compound & symmetry & case & functional & remark & result \\
\hline
orthorhombic YScIn$_2$N$_4$ & Cmmm, no. 65 & - & GGA-PBEsol & - & electronic DOS in a window of about ±0.2 eV centered on the Fermi energy 0.037 states/eV per atom \\
monoclinic Ti$_5$Al$_2$ & C2/m, no. 12 & at p = 12 GPa & GGA-PBEsol & - & electronic DOS in a window of about ±0.2 eV centered on the Fermi energy 0.968 states/eV per atom \\
tetragonal Sr$_2$GaO$_4$ & I4/mmm, no. 139 & - & r²SCAN & doubtful: the average over energy may be far from the value at the Fermi level itself, and can even change the other way & electronic DOS in a window of about ±0.2 eV centered on the Fermi energy 1.344 states/eV per atom \\
tetragonal Ti$_4$MoAl$_3$ & I4/mmm, no. 139 & - & OFR2 & - & electronic DOS in a window of about ±0.2 eV centered on the Fermi energy 0.824 states/eV per atom \\
NiAs-type PtSn & - & under biaxial strain of -0.8% in the (11$\bar{2}$0) plane & GGA-PBEsol & - & electronic DOS in a window of about ±0.2 eV centered on the Fermi energy 0.360 states/eV per atom; average v$_F$ 9.935 10⁵ m/s; elastic strain energy 1.724 meV/atom; average in-plane normal stress (+ tensile, − compressive) -1.663 GPa \\
Ru3Ir & P63/mmc & - & HSE & - & electronic DOS in a window of about ±0.2 eV centered on the Fermi energy 0.700 states/eV per atom \\
LaNi2PN & Cmcm & - & LDA & - & electronic DOS in a window of about ±0.2 eV centered on the Fermi energy 0.650 states/eV per atom \\
hexagonal Cu$_3$Al$_5$ & P$\bar{6}$m2, no. 187 & constrained to the Ag$_3$Al$_5$ lattice & optB86b-vdW & - & electronic DOS in a window of about ±0.2 eV centered on the Fermi energy 0.355 states/eV per atom \\
orthorhombic La$_2$NiGa$_3$ & Pmm2, no. 25 & - & r²SCAN+rVV10 & - & electronic DOS in a window of about ±0.2 eV centered on the Fermi energy 0.810 states/eV per atom \\
orthorhombic MoCu & Pmma, no. 51 & - & GGA-PBEsol & - & electronic DOS in a window of about ±0.2 eV centered on the Fermi energy 0.724 states/eV per atom; average v$_F$ 3.889 10⁵ m/s; Drude ħω_p (rms average over x, y and z) 5.594 eV; orientation-averaged ρλ product 7.973 10⁻¹⁶ Ω m² \\
orthorhombic RuRh & Pmmn, no. 59 & constrained to the RuPt lattice & HSE & - & electronic DOS in a window of about ±0.2 eV centered on the Fermi energy 0.873 states/eV per atom; average v$_F$ 5.573 10⁵ m/s \\
hexagonal ordered YNiGe$_{0.5}$Si$_{0.5}$ & P$\bar{6}$m2, no. 187 & - & HSE & - & electronic DOS in a window of about ±0.2 eV centered on the Fermi energy 0.762 states/eV per atom \\